First-principles data

formula	space group	functional	remark	energy of mixing from MgZr2In and MgHf2In in the P4/mmm structure [meV/atom]
Hf2In3Mg3Zr4	P-1	LDA	doubtful: it includes the strain energy of another functional's geometry	-0.158
HfInMgZr	P2/m	LDA	doubtful: it includes the strain energy of another functional's geometry	-0.475